Relaxed structures from a DFT study of these cases:
- an O vacancy with added N near the interface of amorphous SiO2 on amorphous InGaZnO4
- an O vacancy near the interface of amorphous SiO2 on amorphous InGaZnO4

They can include metastable forms and reference structures, such as a clean host or a free molecule. Learned potentials proposed many of the starting structures, and made any amorphous part.

A periodic cell (Ga20In20NO149Si35Zn20, charge +2, net moment 1 μB), relaxed in r2SCAN:
245
Lattice="11 0 0 0 11 0 0 0 26.3236" pbc="T T T"
Zn 0.917 5.857 0.034
Si 9.449 9.903 0.021
O 10.114 0.324 0.148
O 7.774 9.967 0.178
O 1.589 7.756 0.417
O 6.967 1.931 0.521
Ga 6.446 0.192 0.642
O 2.268 2.527 0.628
O 4.777 3.729 0.605
Zn 9.159 1.852 0.668
O 2.889 10.59 0.842
In 5.469 5.808 0.906
O 6.815 7.388 1.046
O 9.58 5.79 1.158
O 10.001 8.857 1.167
O 1.333 5.091 1.763
Zn 3.013 4.009 1.882
N 10.265 2.816 1.99
In 8.65 7.439 2.031
Ga 0.797 8.589 1.971
In 1.936 1.059 2.057
Zn 4.13 9.656 2.206
Ga 10.598 4.668 2.279
O 5.787 10.726 2.291
O 4.389 5.486 2.678
O 0.171 2.175 2.776
O 2.604 8.502 2.876
O 0.738 10.345 2.931
O 8.68 0.72 3.001
O 6.053 2.98 3.173
O 10.858 7.525 3.225
O 2.978 2.626 3.329
O 3.378 0.028 3.449
Zn 7.342 10.326 3.508
Zn 3.675 7.045 3.711
O 8.035 8.56 3.691
In 4.925 1.341 3.816
Zn 7.673 2.149 3.757
Ga 5.599 4.619 3.87
O 7.104 5.669 3.953
O 10.204 4.908 4.072
Ga 2.122 9.901 4.141
In 10.378 0.693 4.239
Zn 0.659 6.075 4.427
O 5.054 8.189 4.489
O 6.625 0.584 4.845
O 2.421 6.269 4.947
In 9.78 8.307 4.862
Zn 6.766 7.374 4.973
Ga 2.433 2.386 5.093
O 1.351 0.88 5.186
In 8.54 4.86 5.376
O 9.483 2.117 5.542
O 4.663 4.666 5.479
O 4.103 1.785 5.737
O 10.399 10.073 5.664
O 7.076 3.35 5.759
O 2.42 9.3 5.828
O 8.566 6.96 5.913
O 0.122 7.196 6.169
Zn 4.67 8.888 6.191
O 1.864 3.642 6.304
Ga 3.036 5.139 6.31
In 7.673 1.392 6.513
Ga 5.523 3.698 6.842
Ga 1.712 7.852 6.776
O 6.15 7.795 7.081
In 1.35 10.855 7.075
Zn 10.352 2.659 7.222
Ga 4.333 0.85 7.327
O 9.312 4.887 7.416
O 7.835 10.551 7.432
O 2.829 6.589 7.497
Ga 9.838 6.735 7.519
Zn 9.721 10.055 7.547
O 4.549 10.086 7.643
O 5.846 1.856 7.743
O 3.889 4.022 7.919
O 6.414 4.95 7.935
O 2.647 1.204 8.039
Ga 7.32 8.88 7.957
O 10.681 0.668 8.057
O 1.297 9.048 8.226
O 8.551 2.41 8.263
Ga 2.312 3.02 8.322
O 9.111 8.307 8.29
Zn 5.684 6.638 8.614
O 0.505 3.337 8.687
Ga 7.894 4.111 8.653
O 0.237 6.35 8.839
Ga 6.402 1.44 9.53
In 2.246 6.809 9.526
Zn 9.544 1.234 9.568
Ga 10.724 4.76 9.569
O 4.239 7.581 9.609
O 6.754 9.025 9.712
Zn 4.758 4.062 9.809
In 4.657 9.559 9.83
O 6.566 3.243 10.002
O 4.892 0.59 10.077
O 8.915 4.802 10.062
Zn 0.936 9.517 10.108
O 3.043 2.932 10.159
O 7.798 0.691 10.489
O 6.298 6.145 10.571
O 3.491 5.454 10.66
O 10.325 10.464 10.732
In 8.376 9.485 10.911
O 2.729 10.069 10.874
In 3.095 1.087 11.091
O 1.374 7.891 11.146
O 0.524 4.91 11.267
Ga 7.936 5.81 11.325
O 9.762 2.288 11.381
Ga 4.757 6.658 11.443
Zn 2.322 4.121 11.513
O 8.993 7.286 11.691
In 7.728 2.582 11.837
Ga 10.689 0.793 12.085
O 1.293 1.648 12.081
O 4.748 8.449 12.094
O 5.736 2.386 12.39
In 0.173 6.795 12.428
Zn 10.601 3.735 12.53
O 7.633 4.549 12.639
In 2.719 8.875 12.813
O 7.607 9.464 12.838
O 4.591 5.651 13.137
O 3.592 1.055 13.164
O 2.211 6.801 13.439
O 2.45 4.119 13.459
Ga 5.77 9.133 13.55
O 9.907 10.882 13.484
Si 5.116 1.454 13.597
O 10.252 5.374 13.643
Zn 8.535 7.874 13.592
O 5.939 0.055 13.703
O 10.443 8.269 13.79
O 1.354 10.101 13.771
Si 3.133 5.553 13.94
Zn 7.897 0.093 13.978
O 8.238 2.012 14.004
In 5.987 4.149 13.959
In 1.966 2.079 14.121
O 10.84 2.58 14.067
Si 10.863 9.761 14.249
O 6.686 7.696 14.398
O 4.1 9.139 14.545
O 5.108 2.477 14.824
Si 9.482 2.486 14.968
Si 9.789 5.378 15.201
O 8.683 6.574 15.408
O 9.111 3.953 15.541
O 3.446 5.527 15.519
O 6.376 5.25 15.575
Si 7.033 6.676 15.641
O 10.421 9.94 15.805
O 2.059 2.011 16.097
O 0.075 5.615 16.132
Si 4.083 9.652 16.103
O 9.796 1.492 16.195
O 5.409 10.563 16.262
O 7.931 10.769 16.354
O 2.769 10.497 16.471
Si 9.539 10.974 16.683
O 6.683 7.379 17.044
Si 3.627 5.044 17.067
O 4.261 8.438 17.132
Si 6.554 0.144 17.216
Si 2.482 0.936 17.201
O 4.443 3.676 17.155
O 6.343 1.731 17.43
Si 0.626 5.492 17.643
O 2.121 4.875 17.658
Si 5.298 7.461 17.895
O 3.815 1.333 18.047
Si 4.992 2.446 18.018
O 4.483 6.078 17.979
O 0.682 7.006 18.226
O 9.864 10.778 18.235
O 1.297 0.753 18.28
O 10.607 4.591 18.53
O 6.601 10.428 18.655
Si 10.927 0.666 19.104
O 10.197 2.09 19.289
O 5.8 8.021 19.338
O 5.373 2.956 19.516
O 2.719 8.183 19.533
Si 1.305 7.398 19.655
Si 10.363 3.603 19.788
Si 5.997 9.558 19.872
O 4.494 9.985 20.319
O 3.102 3.788 20.516
O 1.598 6.035 20.458
O 0.299 8.36 20.478
O 0.216 10.993 20.534
O 9.07 4.041 20.684
O 0.61 3.645 20.799
Si 4.691 3.713 20.756
Si 3.441 8.869 20.819
O 5.164 5.262 20.895
Si 1.847 4.595 21.107
O 6.907 9.756 21.179
Si 0.695 9.684 21.34
O 4.136 7.68 21.702
O 2.287 9.637 21.652
Si 5.075 6.406 22.029
O 4.964 2.923 22.146
Si 8.813 3.866 22.268
O 6.595 6.849 22.272
O 7.535 2.944 22.544
O 2.024 4.878 22.695
O 8.999 7.92 22.715
Si 6.907 10.271 22.73
O 10.973 9.664 22.77
O 6.168 0.707 22.91
O 10.114 3.27 23.015
O 8.581 5.303 23.03
Si 6.144 2.308 23.061
Si 7.927 6.803 23.14
O 8.483 10.504 23.096
O 4.478 5.7 23.4
Si 9.538 9.313 23.37
O 6.286 9.151 23.69
Si 3.031 5.169 23.902
Si 10.614 3.404 24.543
O 5.879 2.733 24.613
O 0.88 2.434 24.723
O 3.084 3.818 24.795
O 2.449 6.411 24.847
O 7.676 6.87 24.76
O 3.13 1.031 24.942
O 10.89 4.994 24.972
O 9.706 9.095 24.963
O 3.005 9.22 24.96
Si 2.377 2.442 25.338
O 9.314 3.134 25.497
In 8.786 5.25 25.597
In 6.382 8.46 25.581
Si 2.877 7.773 25.707
Si 3.517 10.62 25.665
O 5.143 10.446 25.877
Si 6.106 3.182 26.152
O 6.978 4.563 26.301
O 4.382 7.449 26.289

A periodic cell (Ga20In20NO149Si35Zn20, charge +3), relaxed in r2SCAN:
245
Lattice="11 0 0 0 11 0 0 0 26.3236" pbc="T T T"
Si 9.476 9.948 0.026
O 10.107 0.382 0.189
O 7.802 9.954 0.221
O 1.608 7.749 0.411
O 6.967 1.925 0.528
Ga 6.448 0.178 0.637
O 4.769 3.693 0.624
O 2.214 2.5 0.676
Zn 9.081 1.842 0.764
In 5.443 5.793 0.861
O 3.018 10.504 0.905
O 9.476 5.884 1.127
O 6.719 7.437 1.068
O 10.042 8.914 1.186
O 1.301 5.105 1.703
Zn 2.98 3.994 1.877
N 10.279 2.956 2.026
In 8.578 7.567 1.95
Ga 0.82 8.566 1.971
In 2.124 0.954 2.054
Ga 10.554 4.919 2.267
O 5.858 10.77 2.324
O 4.338 5.477 2.639
Zn 4.394 9.464 2.631
O 0.144 2.432 2.727
O 2.516 8.506 2.945
O 0.761 10.449 2.923
O 8.759 0.916 2.972
O 6.069 3.018 3.178
O 10.85 7.482 3.204
O 2.954 2.574 3.319
Zn 7.471 10.461 3.467
O 3.475 10.964 3.558
Zn 3.557 6.986 3.661
O 8.034 8.647 3.664
In 4.991 1.355 3.821
Ga 5.558 4.649 3.844
Zn 7.711 2.271 3.906
O 7.028 5.743 3.968
O 10.13 4.924 4.069
Ga 2.091 9.935 4.186
In 10.406 0.662 4.271
O 4.972 8.289 4.306
Zn 0.609 6.031 4.522
O 6.714 0.64 4.838
In 9.774 8.29 4.829
O 2.397 6.177 4.928
Zn 6.72 7.472 4.909
Ga 2.477 2.364 5.115
O 1.388 0.853 5.188
In 8.459 4.967 5.399
O 9.531 2.099 5.532
O 4.657 4.658 5.471
O 10.451 10.033 5.638
O 4.161 1.815 5.746
O 7.119 3.347 5.737
O 8.525 7.039 5.915
O 2.432 9.271 5.855
Zn 4.592 8.912 6.112
O 0.105 7.187 6.176
O 1.86 3.614 6.302
Ga 3.034 5.116 6.328
In 7.719 1.386 6.561
Ga 5.531 3.683 6.82
Ga 1.675 7.859 6.823
O 6.082 7.815 6.962
In 1.37 10.862 7.114
Zn 10.377 2.698 7.207
Ga 4.363 0.862 7.35
O 7.873 10.487 7.312
O 9.304 4.918 7.387
O 2.801 6.582 7.49
Ga 9.833 6.744 7.549
Zn 9.748 10.015 7.548
O 4.554 10.091 7.602
O 5.883 1.869 7.739
O 3.898 4.029 7.914
O 6.439 4.971 7.866
Ga 7.29 8.86 7.881
O 10.669 0.663 8.03
O 2.664 1.222 8.023
O 8.591 2.438 8.249
O 1.245 9.057 8.239
Ga 2.321 3.027 8.343
O 9.08 8.294 8.305
Ga 7.89 4.123 8.647
Zn 5.651 6.634 8.551
O 0.514 3.353 8.685
O 0.239 6.351 8.844
In 2.247 6.796 9.542
Zn 9.554 1.235 9.564
Ga 6.377 1.463 9.562
Ga 10.73 4.763 9.59
O 4.236 7.573 9.566
O 6.735 9.026 9.638
Zn 4.76 4.073 9.826
In 4.647 9.55 9.807
O 4.849 0.596 9.998
O 6.571 3.271 9.978
O 8.918 4.815 10.044
Zn 0.924 9.514 10.146
O 3.05 2.932 10.162
O 7.792 0.688 10.449
O 6.293 6.141 10.535
O 3.494 5.454 10.662
O 10.31 10.471 10.718
In 8.358 9.462 10.868
O 2.733 10.061 10.861
In 3.092 1.081 11.098
O 1.375 7.882 11.151
O 0.531 4.909 11.275
Ga 7.928 5.814 11.309
O 9.762 2.29 11.37
Ga 4.769 6.652 11.44
Zn 2.328 4.115 11.523
O 8.989 7.285 11.672
In 7.737 2.575 11.849
Ga 10.681 0.792 12.089
O 1.289 1.643 12.072
O 4.749 8.444 12.072
O 5.735 2.328 12.317
In 0.179 6.791 12.447
Zn 10.606 3.734 12.541
O 7.618 4.549 12.62
In 2.724 8.866 12.823
O 7.597 9.461 12.795
O 4.594 5.647 13.13
O 3.594 1.047 13.159
O 2.215 6.793 13.439
O 2.453 4.11 13.459
Ga 5.769 9.127 13.54
O 9.897 10.874 13.48
Si 5.128 1.444 13.564
O 10.251 5.371 13.649
Zn 8.533 7.883 13.574
O 5.94 0.042 13.701
O 10.437 8.268 13.786
O 1.346 10.1 13.75
Si 3.138 5.543 13.942
Zn 7.895 0.076 13.979
O 8.234 2.003 13.989
In 6.002 4.167 13.967
In 1.964 2.067 14.12
O 10.833 2.564 14.06
Si 10.86 9.759 14.246
O 6.699 7.702 14.387
O 4.099 9.124 14.537
O 5.138 2.485 14.776
Si 9.473 2.479 14.963
Si 9.784 5.373 15.211
O 8.688 6.577 15.412
O 9.094 3.947 15.525
O 3.453 5.511 15.517
O 6.377 5.266 15.58
Si 7.04 6.69 15.644
O 10.426 9.941 15.802
O 2.072 2.011 16.09
Si 4.077 9.641 16.099
O 9.784 1.487 16.19
O 0.065 5.587 16.151
O 5.405 10.549 16.249
O 7.928 10.756 16.339
O 2.762 10.491 16.457
Si 9.535 10.968 16.681
O 6.677 7.399 17.037
O 4.452 3.658 17.147
Si 3.632 5.026 17.067
O 4.247 8.429 17.132
Si 6.549 0.126 17.206
Si 2.478 0.928 17.195
O 6.339 1.713 17.423
O 2.126 4.853 17.657
Si 0.629 5.467 17.66
Si 5.291 7.454 17.892
O 3.811 1.317 18.046
Si 4.99 2.428 18.019
O 4.49 6.063 17.971
O 0.694 6.981 18.24
O 9.853 10.776 18.234
O 1.281 0.759 18.262
O 10.619 4.571 18.563
O 6.593 10.405 18.642
Si 10.922 0.658 19.104
O 10.184 2.076 19.316
O 5.795 8.002 19.339
O 5.37 2.934 19.519
O 2.733 8.146 19.555
Si 1.312 7.373 19.671
Si 10.356 3.587 19.821
Si 6.003 9.539 19.867
O 4.506 9.96 20.34
O 3.085 3.762 20.487
O 1.585 6.01 20.485
O 0.307 8.342 20.486
O 0.233 10.976 20.524
O 9.068 4.036 20.724
O 0.592 3.619 20.849
Si 4.669 3.685 20.753
Si 3.452 8.843 20.836
O 5.144 5.231 20.914
Si 1.844 4.564 21.113
O 6.934 9.745 21.16
Si 0.707 9.671 21.337
O 4.141 7.657 21.731
O 2.297 9.617 21.662
Si 5.077 6.378 22.044
O 4.917 2.892 22.15
Si 8.789 3.859 22.302
O 6.604 6.813 22.272
O 7.482 2.976 22.564
O 2.055 4.819 22.703
O 9.008 7.918 22.747
Si 6.918 10.263 22.707
O 10.982 9.665 22.766
O 6.169 0.693 22.891
Si 6.108 2.289 23.058
O 10.049 3.214 23.083
O 8.586 5.3 23.087
O 8.487 10.506 23.098
Si 7.923 6.81 23.157
O 4.495 5.673 23.43
Si 9.551 9.324 23.374
O 6.302 9.13 23.657
Si 3.04 5.148 23.911
O 5.84 2.686 24.621
Si 10.61 3.378 24.584
O 0.885 2.415 24.74
O 2.43 6.418 24.814
O 7.663 6.89 24.78
O 3.058 3.83 24.866
O 3.144 1.024 25.022
O 10.88 4.983 24.954
O 9.742 9.143 24.974
O 3.022 9.228 24.962
Si 2.369 2.428 25.377
O 9.364 3.142 25.623
In 8.77 5.245 25.56
In 6.347 8.469 25.556
Si 2.881 7.774 25.684
Si 3.559 10.596 25.706
O 5.196 10.443 25.834
Si 6.088 3.162 26.146
O 4.384 7.406 26.227
O 6.95 4.554 26.262
Zn 0.965 5.853 26.267

A periodic cell (Ga20In20NO149Si35Zn20, charge +3, net moment 2 μB), relaxed in r2SCAN:
245
Lattice="11 0 0 0 11 0 0 0 26.3236" pbc="T T T"
Zn 0.969 5.81 0.005
Si 9.456 10.099 0.015
O 7.783 10.049 0.221
O 10.073 0.525 0.251
O 1.539 7.764 0.384
O 6.883 2.023 0.549
O 4.71 3.796 0.643
Ga 6.422 0.27 0.656
O 2.196 2.587 0.697
In 5.383 5.871 0.88
Zn 9.061 1.954 0.976
O 3.007 10.561 0.966
O 6.649 7.528 1.107
O 10.007 9.026 1.152
O 9.389 5.907 1.255
O 1.317 5.241 1.826
Zn 2.961 4.058 1.907
In 8.532 7.701 1.902
Ga 0.731 8.612 1.909
In 2.045 1.066 2.072
N 10.412 3.15 2.239
O 5.825 10.88 2.346
Zn 4.262 9.613 2.52
Ga 10.63 5.459 2.566
O 4.294 5.57 2.689
O 8.702 1.058 2.914
O 0.214 2.454 2.909
O 2.312 8.574 2.938
O 0.681 10.576 2.882
O 10.685 7.424 3.043
O 6.085 3.136 3.239
O 3.02 2.635 3.329
Zn 7.441 10.564 3.501
O 3.399 0.045 3.595
Zn 3.328 7.042 3.602
O 8.038 8.724 3.689
In 4.959 1.452 3.808
Ga 5.544 4.756 3.859
Zn 7.739 2.404 4.012
O 7.008 5.875 4.038
O 4.811 8.399 4.071
In 10.365 0.68 4.234
Ga 1.968 10.024 4.172
O 10.011 5.087 4.3
Zn 6.531 7.653 4.656
O 6.674 0.776 4.836
In 9.812 8.14 4.818
Ga 2.456 2.385 5.098
O 2.302 6.37 5.091
Zn 0.63 5.316 5.24
O 1.377 0.882 5.263
O 4.705 4.748 5.514
O 10.604 9.913 5.486
O 9.467 1.986 5.57
In 8.29 5.207 5.598
O 4.15 1.958 5.81
O 7.163 3.441 5.829
O 2.403 9.241 5.778
Zn 4.493 9.005 5.911
O 1.734 3.842 5.974
O 8.429 7.342 6.188
O 0.04 7.042 6.284
Ga 3.118 5.143 6.372
In 7.661 1.34 6.644
Ga 1.738 7.713 6.619
O 5.885 7.789 6.668
Ga 5.505 3.616 6.796
O 7.936 10.283 6.813
In 1.5 10.744 7.138
Zn 10.433 2.478 7.195
Zn 9.774 10.044 7.34
Ga 4.372 0.968 7.448
Ga 7.399 8.646 7.411
O 4.382 10.16 7.422
O 9.121 5.125 7.564
O 2.781 6.524 7.558
O 5.909 1.937 7.785
Ga 9.888 6.851 7.78
O 3.769 3.967 7.856
O 10.745 0.585 7.975
O 2.62 1.25 8.062
O 6.263 4.888 8.073
O 8.683 2.453 8.227
O 1.353 8.899 8.199
Zn 5.731 6.793 8.524
O 9.193 8.459 8.467
Ga 2.337 3.002 8.559
O 0.534 3.371 8.606
Ga 7.868 4.064 8.7
O 0.193 6.304 9.026
O 6.65 8.657 9.171
Zn 9.55 1.104 9.504
In 2.223 6.829 9.535
In 4.639 9.505 9.486
O 4.222 7.545 9.599
O 4.769 0.541 9.727
Zn 4.915 4.234 9.675
Ga 10.707 4.662 9.657
O 7.824 0.258 9.844
Ga 6.376 1.356 9.888
O 6.654 3.194 10.077
Zn 0.929 9.428 10.074
O 3.164 2.887 10.246
O 8.909 4.643 10.192
In 8.335 9.238 10.438
O 3.518 5.431 10.609
O 6.284 6.086 10.565
O 10.361 10.393 10.645
O 2.761 9.95 10.754
In 3.061 0.951 10.97
O 1.38 7.842 11.203
O 9.753 2.142 11.321
O 0.589 4.776 11.3
Ga 7.924 5.814 11.315
Ga 4.747 6.652 11.412
Zn 2.462 4.119 11.553
O 9.051 7.232 11.559
O 6.221 1.484 11.929
In 7.877 2.794 11.932
Ga 10.698 0.651 12.002
O 1.314 1.517 12.051
O 4.734 8.373 12.143
In 0.181 6.705 12.447
O 7.526 9.435 12.407
Zn 10.814 3.612 12.61
O 7.537 4.661 12.713
In 2.727 8.802 12.818
O 3.774 0.95 12.958
O 4.548 5.638 13.127
Si 5.345 1.235 13.306
Zn 8.561 8.039 13.348
O 9.928 10.793 13.44
Zn 7.953 0.036 13.533
O 2.46 4.036 13.478
O 2.168 6.728 13.485
O 10.252 5.292 13.648
Ga 5.764 9.052 13.57
O 10.439 8.22 13.755
O 1.375 10.056 13.784
O 8.326 1.943 13.901
O 6.032 10.888 13.916
In 2.064 1.882 14.03
Si 3.105 5.49 13.964
O 10.919 2.463 14.104
In 5.995 4.393 14.113
O 5.386 2.513 14.25
Si 10.875 9.7 14.255
O 6.918 7.802 14.408
O 4.096 9.069 14.587
Si 9.515 2.394 14.948
Si 9.827 5.298 15.232
O 9.101 3.869 15.483
O 3.509 5.462 15.517
O 8.808 6.53 15.55
O 6.408 5.444 15.699
Si 7.203 6.812 15.721
O 10.41 9.876 15.793
O 2.343 1.955 15.964
O 0.147 5.415 16.143
O 9.76 1.404 16.18
Si 4.067 9.575 16.158
O 5.37 10.493 16.367
O 2.751 10.42 16.548
O 7.928 10.647 16.49
Si 9.523 10.889 16.705
O 4.53 3.607 17.05
Si 3.712 4.992 17.073
O 6.749 7.545 17.075
Si 2.539 0.923 17.173
O 4.226 8.329 17.154
Si 6.553 0.077 17.27
O 6.352 1.683 17.409
O 2.216 4.834 17.688
Si 0.687 5.387 17.67
Si 5.343 7.438 17.913
Si 5.023 2.413 18.017
O 4.627 5.992 17.967
O 1.253 0.953 18.136
O 3.827 1.322 18.084
O 0.69 6.921 18.206
O 9.949 10.729 18.238
O 10.696 4.491 18.594
O 6.542 10.445 18.747
Si 10.972 0.688 19.065
O 10.142 2.04 19.368
O 5.795 7.989 19.375
O 5.372 2.984 19.497
O 2.707 8.036 19.587
Si 1.24 7.346 19.66
Si 10.388 3.542 19.875
Si 5.952 9.528 19.922
O 0.435 0.009 20.442
O 0.25 8.384 20.406
O 4.434 9.899 20.363
O 3.124 3.928 20.457
O 1.387 5.995 20.526
Si 4.694 3.736 20.747
O 9.127 4.05 20.788
O 0.651 3.519 20.88
Si 3.421 8.749 20.864
O 5.281 5.234 20.963
Si 1.82 4.578 21.128
O 6.862 9.747 21.223
Si 0.708 9.674 21.291
O 2.262 9.484 21.712
O 4.143 7.592 21.759
O 4.871 2.898 22.128
Si 5.121 6.359 22.106
Si 8.78 3.896 22.358
O 6.611 6.858 22.407
O 7.428 3.061 22.576
O 2.044 4.848 22.708
O 10.918 9.767 22.677
Si 6.864 10.314 22.748
O 9.008 7.981 22.8
O 6.13 0.75 22.925
Si 6.063 2.349 23.071
O 8.614 5.345 23.133
O 8.435 10.573 23.102
O 9.988 3.207 23.181
Si 7.962 6.849 23.245
Si 9.529 9.42 23.363
O 4.498 5.64 23.464
O 6.248 9.194 23.71
Si 3.022 5.162 23.922
O 5.768 2.763 24.626
Si 10.543 3.356 24.688
O 0.828 2.401 24.8
O 2.411 6.434 24.818
O 3.007 3.843 24.868
O 7.737 6.962 24.872
O 10.854 4.962 25.047
O 2.971 9.277 25.002
O 9.778 9.325 24.96
O 3.103 1.053 25.07
Si 2.322 2.457 25.403
In 6.329 8.53 25.589
O 9.297 3.149 25.734
In 8.763 5.259 25.688
Si 2.828 7.802 25.682
Si 3.53 10.632 25.751
O 5.164 10.483 25.882
Si 6.022 3.244 26.152
O 6.873 4.646 26.245
O 4.328 7.46 26.247

A periodic cell (Ga20In20NO149Si35Zn20, charge +4, net moment 1 μB), relaxed in r2SCAN:
245
Lattice="11 0 0 0 11 0 0 0 26.3236" pbc="T T T"
O 6.857 4.532 0.047
Zn 0.927 5.684 0.031
Si 9.283 10.103 0.046
O 7.59 9.968 0.168
O 4.566 10.293 0.261
O 6.596 1.884 0.423
O 1.538 7.592 0.379
O 9.727 0.547 0.499
Zn 8.637 2.045 0.58
O 2.112 2.521 0.637
O 4.574 3.818 0.558
Ga 6.194 0.116 0.669
O 1.92 10.403 0.704
In 5.376 5.809 0.946
O 6.66 7.457 1.142
O 9.951 9.015 1.094
O 9.394 5.824 1.289
Ga 0.824 8.753 1.74
O 1.312 5.123 1.839
Zn 2.926 3.969 1.867
In 8.586 7.642 1.916
In 1.781 1.055 2.041
O 8.979 2.646 2.495
N 10.263 3.096 2.499
Zn 4.41 9.486 2.462
O 5.97 10.816 2.468
Ga 10.668 5.428 2.598
O 4.297 5.544 2.727
O 2.481 8.547 2.788
O 0.09 2.178 3.023
O 10.765 7.446 2.966
O 0.624 10.405 3.052
O 6.026 3.134 3.188
O 3.4 0.023 3.251
O 2.98 2.588 3.292
Zn 3.323 7.005 3.591
In 4.971 1.419 3.707
O 8.108 8.627 3.732
Zn 7.271 10.282 3.839
Ga 5.537 4.736 3.883
Zn 7.751 2.646 4.026
O 7.033 5.812 4.072
O 4.905 8.411 4.115
Ga 2.143 9.932 4.077
O 10.044 5.191 4.357
In 10.563 0.604 4.49
O 6.936 0.913 4.674
Zn 6.567 7.554 4.733
In 9.95 8.066 4.801
Ga 2.519 2.359 5.076
O 2.357 6.332 5.109
O 1.531 0.797 5.292
Zn 0.685 5.266 5.28
O 4.738 4.681 5.544
O 9.529 1.963 5.594
O 10.62 9.829 5.643
O 4.197 1.791 5.702
In 8.341 5.247 5.666
O 2.466 9.185 5.726
O 7.241 3.464 5.829
O 1.787 3.79 5.989
Zn 4.531 8.933 5.976
O 8.5 7.353 6.206
O 0.108 6.999 6.324
Ga 3.162 5.102 6.407
In 7.718 1.347 6.646
Ga 1.803 7.679 6.63
O 5.934 7.734 6.706
Ga 5.597 3.639 6.844
O 7.909 10.266 6.754
In 1.573 10.687 7.16
Zn 10.491 2.474 7.252
Ga 4.415 0.955 7.426
Ga 7.44 8.626 7.435
Zn 9.754 10.05 7.409
O 4.388 10.139 7.437
O 9.172 5.129 7.623
O 2.837 6.489 7.581
O 5.947 1.942 7.706
Ga 9.945 6.858 7.817
O 3.829 3.924 7.866
O 10.8 0.57 7.977
O 2.671 1.244 8.048
O 6.335 4.882 8.107
O 8.733 2.444 8.238
O 1.445 8.859 8.212
O 9.219 8.459 8.496
Ga 2.387 2.981 8.581
O 0.59 3.382 8.632
Zn 5.791 6.78 8.607
Ga 7.921 4.044 8.755
O 0.23 6.311 9.074
O 6.681 8.647 9.187
Zn 9.603 1.087 9.53
In 4.667 9.504 9.506
In 2.267 6.826 9.558
O 4.258 7.543 9.634
O 4.825 0.549 9.716
Zn 4.951 4.198 9.719
Ga 10.746 4.662 9.692
O 7.877 0.21 9.803
Ga 6.442 1.3 9.991
O 6.691 3.149 10.095
Zn 0.979 9.425 10.094
O 8.947 4.627 10.247
O 3.215 2.878 10.266
In 8.371 9.213 10.477
O 3.559 5.418 10.62
O 6.31 6.074 10.59
O 10.412 10.391 10.65
O 2.809 9.95 10.749
In 3.11 0.943 10.981
O 1.423 7.847 11.222
O 9.781 2.125 11.328
O 0.633 4.769 11.326
Ga 7.95 5.815 11.351
Ga 4.772 6.648 11.445
Zn 2.505 4.112 11.575
O 9.067 7.243 11.566
Ga 10.741 0.65 12.017
O 6.317 1.422 11.969
In 7.931 2.814 11.984
O 1.36 1.511 12.06
O 4.756 8.368 12.188
O 7.543 9.432 12.43
In 0.209 6.708 12.453
Zn 10.877 3.622 12.66
O 7.53 4.671 12.741
In 2.753 8.797 12.863
O 3.829 0.924 12.959
O 4.562 5.631 13.141
Si 5.392 1.212 13.335
Zn 8.577 8.035 13.381
O 9.952 10.789 13.437
Zn 7.981 0.039 13.532
O 2.473 4.034 13.5
O 2.181 6.728 13.497
O 10.228 5.298 13.624
Ga 5.779 9.049 13.624
O 10.461 8.215 13.752
O 1.393 10.058 13.809
O 8.359 1.945 13.925
In 2.101 1.854 14.037
Si 3.117 5.491 13.98
O 6.071 10.88 13.983
O 10.953 2.44 14.123
O 5.421 2.516 14.234
In 5.999 4.405 14.161
Si 10.886 9.694 14.264
O 6.939 7.803 14.446
O 4.113 9.082 14.631
Si 9.549 2.384 14.976
Si 9.847 5.307 15.222
O 9.155 3.867 15.504
O 3.541 5.497 15.524
O 8.828 6.53 15.572
O 6.436 5.444 15.744
Si 7.225 6.817 15.766
O 10.376 9.847 15.787
O 2.416 1.958 15.956
O 0.207 5.459 16.068
O 9.763 1.373 16.193
Si 4.077 9.572 16.211
O 5.384 10.474 16.455
O 2.765 10.426 16.594
O 7.926 10.627 16.609
Si 9.525 10.861 16.734
O 4.53 3.616 17.009
Si 3.729 5.012 17.077
O 6.759 7.551 17.117
Si 2.568 0.943 17.188
O 4.215 8.304 17.184
Si 6.551 0.078 17.37
O 6.361 1.691 17.453
Si 0.691 5.414 17.614
O 2.225 4.887 17.679
Si 5.348 7.436 17.949
Si 5.03 2.451 18.011
O 4.655 5.978 17.997
O 1.261 1.018 18.114
O 3.84 1.357 18.115
O 0.613 6.929 18.194
O 10.018 10.681 18.243
O 10.684 4.466 18.46
O 6.498 10.491 18.875
Si 10.993 0.706 19.041
O 10.098 2.026 19.296
O 5.762 8.005 19.414
O 5.361 3.107 19.456
O 2.594 8.001 19.616
Si 1.101 7.367 19.665
Si 10.388 3.535 19.753
Si 5.842 9.537 19.991
O 4.296 9.884 20.347
O 0.482 0.07 20.427
O 3.153 4.218 20.409
O 0.127 8.452 20.369
O 9.131 4.083 20.645
O 1.164 6.035 20.578
O 0.696 3.484 20.705
Si 4.705 3.895 20.689
Si 3.301 8.732 20.883
O 5.412 5.335 20.971
Si 1.75 4.628 21.073
Si 0.617 9.716 21.275
O 6.638 9.69 21.381
O 4.048 7.589 21.779
O 2.141 9.438 21.756
O 4.817 3.014 22.048
Si 5.061 6.394 22.137
Si 8.752 3.942 22.204
O 7.414 3.088 22.456
O 6.456 7.017 22.638
O 10.755 9.886 22.614
O 1.916 4.772 22.678
O 8.902 8.06 22.843
Si 6.67 10.391 22.846
O 6.001 0.86 22.872
O 8.551 5.398 22.943
Si 6.014 2.456 22.971
O 10.008 3.293 22.999
Si 7.926 6.857 23.237
O 8.252 10.623 23.155
O 4.398 5.555 23.399
Si 9.406 9.522 23.36
Si 2.951 5.008 23.863
O 5.964 9.507 23.996
O 5.739 2.919 24.517
Si 10.473 3.36 24.534
O 2.95 3.636 24.73
O 0.684 2.327 24.764
O 2.373 6.232 24.837
O 7.757 6.898 24.887
O 9.716 9.492 24.948
O 10.782 4.916 25.045
O 2.875 9.087 24.968
O 2.949 0.889 25.077
Si 2.197 2.33 25.346
O 9.115 3.137 25.437
Si 2.8 7.612 25.649
In 6.268 8.353 25.583
In 8.717 5.219 25.735
Si 3.058 10.454 25.851
Si 5.875 3.237 26.084
O 4.335 7.311 26.171
